Simulation summary

[DD-PBE0 on HSE06 geometries] diamond cubic Si (Fd-3m), interstitial Ta, charge 0, spin 1/2, about C3v symmetry, nucleus: Si with 4 Si at 2.32 to 2.35 Å, 4.84 Å from the atom with the most spin (remark: sensitive to the k-mesh): N↑ − N↓ in the atom's Voronoi cell = 0.030 electrons